{"formula": "surface step Nb(CH2)(ads) → Nb(ads) + CH2(ads) on NbSi2(10-12) with Si termination", "xc": "rev-vdW-DF2", "remark": "this method missed its lab check", "activation energy from the adsorbed reactant [eV]": 0.77}
{"formula": "the aqueous cleavage of the Ge-Si bond of Ge(SiH3)(OH)2-SiH3 (a cluster model of SiGe) by HF with acetic acid", "case": "3 further explicit waters, etchant at 1 mol/L, its parts already together, associative path", "xc": "ωB97M-V/SMD//B3LYP-D4", "remark": "this method missed its lab check", "complexation free energy at 25 °C (reactant complex minus separated reactants) [kJ mol⁻¹]": 29.4, "free energy of activation from the separated reactants to the first transition state at 25 °C (Ge–F bond formation with 2 hydrogen transfers) [kJ mol⁻¹]": 75.8, "ΔG(separated reactants → intermediate adduct) at 25 °C [kJ mol⁻¹]": 48.2, "free energy of the second transition state (Ge–Si bond breaking and hydrogen transfer) with respect to the isolated reactants at 25 °C [kJ mol⁻¹]": 140.1, "relative free energy of the product complex (PC) at 25 °C, with the sum of the isolated reactants set to zero [kJ mol⁻¹]": -21.3}
{"formula": "tetragonal RhSn4", "sg": "I4_1/acd, No. 142", "case": "r2SCAN structure", "xc": "HSE06 + Boltzmann transport with a constant mean free path", "remark": "the same calculation in r2SCAN missed its lab check; a component's sign depends on the scattering that is assumed", "ordinary Hall coefficient R_0 at 295 K in a weak field parallel to a (negative for electron-like carriers) [×10⁻¹⁰ m³/C]": 2.25, "low-field ordinary R_H (295 K, H ∥ c) [×10⁻¹⁰ m³/C]": -2.46, "orientation-averaged normal Hall coefficient at 295 K (low field, negative for n-type conduction) [×10⁻¹⁰ m³/C]": 0.682}
{"formula": "AlN(0001), with NH2 on three in four of the top Al atoms and NH3 on the rest", "case": "band of the umbrella of NH3 bonded to Al (3 modes per cell), 1.0 nm² cell", "xc": "PBEsol", "remark": "not checked against measurements; the slab has an unscreened polarization field; rough, from few k-points", "IR band intensity per simulation cell (sum over both field directions parallel to the surface) [km/mol]": 42}
{"formula": "OH-terminated m-ZrO2(-111) (4.5 bridging OH nm⁻²)", "case": "N atom (bonded to 2 C and Si, and to Zr of the surface) of intact adsorbed SiMe3(NMe2), coverage 0.75 per nm²", "xc": "r²SCAN+rVV10", "remark": "a bond of the surface opens", "d(N–C) [Å]": 1.48, "d(N–Si) [Å]": 1.80, "interatomic distance of the N-Zr bond (adsorbate to substrate) [Å]": 2.65, "height z (z = 0 at the top heavy atom of the adsorbate-free surface) [Å]": 1.2}
{"formula": "ZnBr* on W(110)", "xc": "rev-vdW-DF2", "remark": "some starts fell apart, so it may be short-lived", "shortest Zn–W bond length between adsorbate and surface [Å]": 2.65, "shortest Br–W bond length between adsorbate and surface [Å]": 2.69, "d_Zn–Br of the adsorbed species [Å]": 2.52}
{"formula": "Σ3 (110) twist grain boundary in rock-salt ZrN", "xc": "PBEsol + Landauer transport", "remark": "the same calculation in r2SCAN missed its lab check on pure metals' clean boundaries", "AR [fΩ m²]": 2.80, "average probability of electron reflection [%]": 76.1, "conductance per area from the Landauer formula [×10¹⁵ S/m²]": 0.2716}
{"formula": "gaseous InCl2(OH)", "case": "name: dichloro(hydroxo)indium", "xc": "ωB97M-V//ωB97X-D3(BJ)", "Cl 3p character of the vertically ionized orbital [%]": 57, "O 2p character of the vertically ionized orbital [%]": 40, "r_rms of the orbital vacated on vertical ionisation [Å]": 2.3}
{"formula": "clean (0001) surface of ruthenium", "case": "C atom (in C6H18N3Sn; bonded to 3 H and N; one of 6 alike) of reacted Sn(NMe2)4 (split into C6H18N3Sn (on Ru) and C2H6N (on Ru)), coverage 0.99 per nm²", "xc": "r²SCAN on r²SCAN+rVV10 geometries", "remark": "other products may be lower", "net Bader charge of the carbon atom in the ground state [e]": 0.30, "Bader charge of C with the core hole (hole charge included) [e]": -0.80, "increase in the adsorbate's Bader electron population with the core hole (an overestimate of the charge transfer)": 0.60, "difference between the highest and lowest initial-state C 1s shifts of like atoms [eV]": 0.41}
{"formula": "amorphous SiO2 with 4.1 OH per nm²", "case": "surface O atom (bonded to Si, and to C of the adsorbate; 2.3 Å below the adsorbate-free surface's top heavy atom) beside reacted C2H2 (inserted into a surface Si-O bond), coverage 0.69 per nm²", "xc": "PBEsol ΔSCF on r²SCAN+rVV10 geometries", "remark": "its lab check passed, but had no case like this; one small patch, and a learned potential made the glass; the surface is metastable, as it has a lower form; other products may be lower", "O 1s binding energy (referenced to the vacuum level of the adsorbate-free surface, calibrated to one measured line) [eV]": 538.70, "O 1s core-level shift with respect to the substrate line [eV]": 0.54}
{"formula": "hexagonal BN (boron nitride)", "sg": "P6_3mc, No. 186", "case": "I_2 stacking fault on (0001)", "xc": "LDA on r²SCAN geometries", "fault-induced potential step ΔV (electron potential energy), crossing towards the cation face [eV]": -0.076}
{"formula": "(0001) surface of β-Si3N4 with NH2 and NH coverages of 6.0 and 6.0 nm⁻²", "case": "C atom (in C13H17HfO; bonded to 3 H and O) of the adsorbed product of the step N-H* + Hf(MeCp)2Me(OMe) → N-Hf(MeCp)2(OMe)* + CH4, coverage 0.67 per nm²", "xc": "r²SCAN+rVV10", "remark": "the product may have lower forms", "distance from C to its nearest bonded H neighbour [Å]": 1.09, "maximum bond distance r_max(C–H) [Å]": 1.10, "d(C–O) [Å]": 1.40, "height z (z = 0 at the top heavy atom of the adsorbate-free surface) [Å]": 2.9}
{"formula": "bilayer α-In2Se3 (tetrahedral sides facing each other) sliding from AcBbA BcCaB to AcBbA CaAbC stacking", "case": "at +4% biaxial strain, sites lettered from the bottom, anions in capitals", "xc": "optB86b-vdW", "remark": "not checked against measurements; sensitive to the choice of valence shells", "line energy of a shear domain wall in the Frenkel-Kontorova model [eV/nm]": 0.650, "FK-model line energy of a tensile stacking boundary [eV/nm]": 1.165, "tensile soliton width (Frenkel-Kontorova model) [nm]": 4.98}
{"formula": "fragmentation of surface-bound SiHN(C(CH3)(NCH3))(CH3) into SiH and N,N'-dimethylacetamidinate (Me-amd) adsorbates on IrSi(011) with silicon termination (lattice constants b < a < c)", "case": "Me-amd: N,N'-dimethylacetamidinate", "xc": "harmonic transition-state theory on RPBE//rev-vdW-DF2", "remark": "the saddle has no imaginary mode on a rigid slab", "log10 of the forward rate constant in s⁻¹ at 200 °C": 3.9, "log10 of the forward rate constant in s⁻¹ at 300 °C": 5.3, "log10 of the forward rate constant in s⁻¹ at 400 °C": 6.4, "log10 of the reverse rate constant in s⁻¹ at 300 °C, per site at unit coverages": 6.4}
{"formula": "amorphous In-Ga-Zn oxide (In:Ga:Zn = 1:1:2)", "case": "O atom (bonded to 1 In, 1 Ga and 2 Zn; 3.49 Å from the defect) at interstitial H (charge -1; as a hydroxyl; nearest metals Ga at 2.4 Å, In at 2.7 Å, In at 2.8 Å, Zn at 3.0 Å and In at 3.0 Å)", "xc": "HSE06 on r²SCAN geometries", "remark": "such values missed their lab check; a learned potential made the glass; it may ionize in a larger cell; metals trap two of the electrons, and in HSE06 such forms are almost never as stable as charge +1; includes a lasting rearrangement of the glass", "¹⁷O QCC (C_Q) [MHz]": -1.79}
{"formula": "Mo(110), with half a layer of O in threefold hollows (2×1)", "case": "Br atom (bonded to 3 Mo of the surface) of reacted HBr (split into Br (on Mo) and H (on Mo)), coverage 0.89 per nm²", "xc": "r²SCAN ΔSCF on r²SCAN+rVV10 geometries", "remark": "not checked against measurements; other products may be lower", "Br 3d5/2 core-electron binding energy shift (ΔCEBE) relative to Br bound to H in an isolated HBr molecule once the adsorbate-free substrate's work function is added [eV]": -3.15, "Br 3d5/2 binding-energy shift excluding final-state relaxation, relative to Br bound to H in gaseous HBr and aligned to the vacuum level by adding the adsorbate-free work function [eV]": 0.78, "core-hole screening part of the Br 3d5/2 CLS relative to Br bonded to H in an isolated HBr molecule, with the pre-adsorption surface work function added to the binding energy [eV]": -3.93}
{"formula": "monoclinic hafnium dioxide", "case": "Sr at the Hf position (Sr_{Hf}), net spin 1 μB at charge +1 and 0 μB at charge 0, in a metastable form at charge 0", "xc": "HSE06 + one-dimensional multiphonon theory", "remark": "the host also self-traps holes; from an extrapolated curve; near or past the s-wave limit, so it only shows fast capture; such values missed their lab check badly, and real capture can be far faster", "hole capture cross-section σ_p at room temperature via direct multiphonon emission, defect charge q = 0 before capture [cm²]": 1.1e-14, "hole capture cross-section σ_p at 150 K via direct multiphonon emission, defect charge q = 0 before capture [cm²]": 9.5e-15, "hole capture cross-section σ_p at 450 K via direct multiphonon emission, defect charge q = 0 before capture [cm²]": 1.1e-14, "direct multiphonon hole capture coefficient at room temperature for the defect in charge state 0 [cm³/s]": 7e-08, "local Arrhenius activation energy of the cross-section for capturing a hole at charge 0, near 300 K [eV]": 0.01}
{"formula": "cubic RuAl (ruthenium aluminide)", "sg": "Pm-3m, No. 221", "case": "interstitial Cl (Cl_{i}) diffusion", "xc": "r2SCAN", "remark": "not checked against measurements; the small cell strains the saddle, raising its energy", "classical energy barrier to three-dimensional migration (no ZPE) [eV]": 1.44, "activation barrier for 3D migration including zero-point vibrational energy [eV]": 1.42}
{"formula": "GaAs (gallium(III) arsenide)", "case": "Al interstitial defect (Al_{i})", "xc": "r2SCAN", "remark": "the guest may have taken a host atom's site", "minimum Al–As interatomic distance in charge state +1 [Å]": 2.41}
{"formula": "gaseous CFI2", "case": "name: fluorodiiodomethyl radical", "xc": "r²SCAN-D4//ωB97X-D3(BJ)", "remark": "not checked against measurements", "first vertical ionization energy [eV]": 8.16, "vertical EA [eV]": 0.98, "adiabatic EA [eV]": 2.47, "vertical detachment energy (VDE) of the anion [eV]": 3.18}
{"formula": "dissociation of adsorbed SiHCl3 into adsorbed SiHCl2 and Cl on Si/Ti-terminated C54 TiSi2(131) (a < b < c setting)", "xc": "harmonic transition-state theory on RPBE//rev-vdW-DF2", "log10 of the forward rate constant in s⁻¹ at 200 °C": 10.4, "log10 of the forward rate constant in s⁻¹ at 300 °C": 10.8, "log10 of the forward rate constant in s⁻¹ at 400 °C": 11.1, "log10 of the reverse rate constant in s⁻¹ at 300 °C, per site at unit coverages": -6.0, "log10 γ at 300 °C, γ = reaction probability per gas-surface collision": -5.8}
{"formula": "interstitial In in organosilicate glass (SiCOH) with a methyl-to-Si ratio of 1", "case": "charge +2, Fermi level at mid-gap, mean over cells' lowest sites", "xc": "HSE06 on r²SCAN geometries", "remark": "not checked against measurements; the glass is a bond-switching model", "incorporation energy relative to an isolated In atom [eV]": 2.44}
{"formula": "Si (silicon)", "case": "Sb–H complex (Sb_{Si}–H_{i}), net spin 0 μB at charge +2 and 1 μB at charge +1", "xc": "DD-r²SCAN", "remark": "one charge is never the lowest (negative U); the pair isn't bound at some charges", "generalized coordinate change ΔQ, charge states +2/+1 [amu^½ Å]": 0.82, "peak atomic displacement for the +2/+1 charge-state pair [Å]": 0.14}
{"formula": "substitutional Ir on the Zr site in amorphous Ni50Zr50", "case": "mean over sites", "xc": "r2SCAN", "remark": "not checked against measurements; a learned potential made the glass; some hops differ from the host atom's; only 1 site gave a value; sites were chosen for an easy hop of the host's atom", "attractive interaction energy with a neighbouring Zr vacancy (negative if repulsive) [eV]": -0.23}
{"formula": "gas-phase reaction V(NiPr2)4 → V(NiPr2)3 + NiPr2", "xc": "a collision-limit estimate on ωB97M-V//PBE0-D3(BJ)", "remark": "not checked against measurements", "upper limit of log10 k∞ (k∞ in s⁻¹) at 200 °C": 1.6, "upper limit of log10 k∞ (k∞ in s⁻¹) at 300 °C": 5.1, "upper limit of log10 k∞ (k∞ in s⁻¹) at 400 °C": 7.5}
{"formula": "amorphous mixed oxide of indium, gallium and zinc in the atomic proportions 1:1:4", "case": "O atom (neighbours Zn at 1.92 Å (which has 4 O), Zn at 1.95 Å (4 O), In at 2.15 Å (6 O); 2.3 Å from the defect) at an O vacancy (charge +2; the missing O was bonded to 2 In, 1 Ga and 1 Zn; nearest metals In at 1.9 Å, Zn at 2.0 Å, Ga at 2.4 Å, In at 2.6 Å and Zn at 3.2 Å)", "xc": "r²SCAN with a full core hole", "remark": "such values missed their lab check; a learned potential made the glass", "shift in the O K-edge absorption threshold with respect to the same atom without the defect [eV]": 0.13, "O K-edge absorption centroid shift relative to the same atom without the defect [eV]": -0.27}
{"formula": "reaction in water of the H2F3⁻ anion with the silicon nitride model compound Si(NH2)3-NHSiH3 to break the Si–N bond", "case": "3 further explicit waters, etchant at 1 mol/L, an alternative to the lowest path found, associative path", "xc": "r²SCAN-D4/SMD//B3LYP-D4", "remark": "this method missed its lab check; ωB97M-V's Si-N barriers are far below those from measured etch rates", "ΔG‡ at 25 °C (maximum rise in G from the reactants or any prior minimum) [kJ mol⁻¹]": 47.7}
{"formula": "bulk GaF3", "sg": "R-3c", "case": "etch reaction GaF3(s) + 3 Hacac(g) → Ga(acac)3(g) + 3 HF(g)", "xc": "HSE06-D3(BJ)//r²SCAN+rVV10", "remark": "only r2SCAN+rVV10 has a lab check's verdict", "overall energy of reaction per atom etched [eV]": 1.37}
{"formula": "one Cr atom on a substrate-free 1T-TiS2 single layer with an isolated S vacancy in the upper atomic plane of S", "case": "at the transition state for passing through", "xc": "r²SCAN+rVV10", "Δz from the sheet mid-plane (positive upward) [Å]": 0.07, "Bader effective charge of Cr, positive for electron loss [e]": 0.98, "Hirshfeld magnetic moment of Cr [Bohr magnetons]": 2.74, "M_tot [Bohr magnetons]": 0, "shortest Cr-S distance [Å]": 2.30, "shortest Cr-Ti distance [Å]": 2.53}
{"formula": "initially bare Si0.5Ge0.5(100), with buckled dimers (p(2×2)), after adsorbing 6.5 Br per nm²", "case": "1.23 nm² cell", "xc": "r²SCAN+rVV10", "remark": "one random arrangement of the alloy", "mean net atomic charge (Bader) before modification, surface Si that gains 1 added Br neighbors [e]": 0.03, "mean atoms-in-molecules (AIM) Bader charge after the modification for surface Si having 1 added Br in its coordination shell [e]": 0.84, "average intact back-bond distance to Ge and Si prior to modification, for surface Si subsequently coordinated by 1 added Br [Å]": 2.382, "mean bond length of the unbroken Si–Ge and Si–Si backbonds after surface modification (surface Si bound to 1 of the added Br atoms) [Å]": 2.399}
{"formula": "clean (0001) surface of cobalt", "case": "Cl atom (bonded to 3 Co of the surface; one of 2 alike) of the adsorbed product of the step MoO2Cl* → MoO2* + Cl* (earlier: MoO2Cl2 dissociates at its bond to Cl), coverage 1.19 per nm²", "xc": "r²SCAN+rVV10", "remark": "the product may have lower forms", "distance from Cl to the nearest surface Co atom [Å]": 2.32, "maximum bond length r_max(Cl–Co_surf) [Å]": 2.34, "height z (z = 0 at the top heavy atom of the adsorbate-free surface) [Å]": 1.9}
{"formula": "4H-silicon carbide", "case": "In at the Si position (In_{Si}), 4H polytype, charge 0, spin 1/2, on the hexagonal site of Si, about C1 symmetry, nucleus: C with 4 Si at 1.88 to 1.89 Å, 5.93 Å from the atom with the most spin", "xc": "HSE06", "A_iso(¹³C) [MHz]": 7.97, "b(¹³C) (where A∥ = a + 2b) [MHz]": 8.99, "atomic spin population (Voronoi partitioning) [electrons]": 0.078, "l = 0 projected spin population in the atom's PAW sphere [electrons]": 0.003, "atomic p spin population ρ_p (PAW sphere) [electrons]": 0.049}